strontium calcium phosphide Sr₂Ca₃P₄ (P2₁/c, #14) | r²SCAN | low-frequency dielectric constant: 18.2
copper phosphide Cu₂P₇ (C2/m, #12) | r²SCAN | low-frequency dielectric constant: 13.1
La2CuAlS5 (Cmc21) | r²SCAN | low-frequency dielectric constant: 18.1
strontium indium arsenide Sr₃In₂As₄ (Pnnm, #58) | r²SCAN and r²SCAN+rVV10 | low-frequency dielectric constant: 16.8